Simulation summary

r2SCAN+U predicts that Rb₂VO₃ [Cmcm, orthorhombic] has a volume of 17.0 Å³/atom.
r2SCAN+U gives Ca₁₅Cu₁₆FeO₃₂ [I4/mmm, tetragonal] a shear modulus of 63 GPa and a Young's modulus of 165 GPa.
DFT-r2SCAN predicts that Tm5Ni2In4 [Pbam] has a density of 9.65 g/cm³, an energy above competing phases of -3 meV/atom and a states at Fermi level of 0.55 per eV per atom.
DFT-HSE06 gives LiInGeO₄ [Pnma, orthorhombic] a calculated least direct gap of 4.26 eV and a calculated band gap with spin-orbit coupling of 4.26 eV.
G0W0 with spin-orbit coupling predicts that LaAsS₄ [P2₁/m, monoclinic] has a calculated band gap of 2.78 eV.
r2SCAN+rVV10 gives VCuAl₂ [P4/mmm, tetragonal] a density of 5.21 g/cm³, an energy above competing phases of 58 meV/atom, a cohesive energy of 4.38 eV/atom and a states at Fermi level of 0.35 per eV per atom.
HSE06+D3 predicts that GeSiSe₃ [C2/m, monoclinic] has a calculated least direct gap of 1.50 eV, a calculated band gap with spin-orbit coupling of 1.46 eV, a density of 4.72 g/cm³ and an energy above competing phases of 54 meV/atom.
DFT-r2SCAN gives alpha-YSF a calculated band gap of 1.77 eV.
r2SCAN+U predicts that Mn₃Nb₆O₁₁ [P3̄m1, trigonal] has a shear modulus of 77 GPa and a Young's modulus of 203 GPa.
DFT-HSE06 gives Mg₂HgCdS₄ [P4̄m2, tetragonal] a calculated least direct gap of 2.54 eV.
DFT-r2SCAN predicts that a (101̄0) slab of ThRhAl [P6̄2m, hexagonal] has a work function of 2.84 eV.
r2SCAN+rVV10 gives ScOs₂ [Fd3̄m, cubic] an elongation of the equilibrium shape of 1, a flatness of the equilibrium shape of 1, a mean surface energy of the equilibrium shape of 2.914 J/m², a formation energy of a 5 nm particle of 0.047 eV per atom and a sphericity of the equilibrium shape of 0.98.
r2SCAN+U ΔSCF, scaled to measurement gives Gd₃CdAlS₇ [P6₃, hexagonal] an estimated energy of Ce³⁺'s lowest 4f-5d absorption of 2.88 eV.
DFT-HSE06 gives Cu₂MgSiS₄ [Pmn2₁, orthorhombic] a complexity factor of the holes in HSE06 of 1.3, a hole mass in HSE06, in the lightest direction of 0.54 mₑ, a hole mass in HSE06, in the heaviest direction of 2.87 mₑ, a least vertical distance from the holes' band to the next, near its edge, in HSE06 of 0.13 eV, an assured complexity factor of the holes in HSE06 of 1.3 and an assured density-of-states mass of the holes in HSE06 of 1.34 mₑ.
DFT-r2SCAN gives the (110) surface of TiTa2Mo [F-43m] (remark: on (110), O next to Ta and Ti, H to Mo and Ta) a barrier to splitting adsorbed H2O in r2SCAN of 0.10 eV and a transition-state energy for splitting H2O in r2SCAN of -0.777 eV.
DFT-r2SCAN predicts that Ba₅Rh₁₄B₁₀ [Fmmm, orthorhombic] has a density of 8.87 g/cm³, an energy above competing phases of 4 meV/atom, a cohesive energy of 5.63 eV/atom and a states at Fermi level of 0.22 per eV per atom.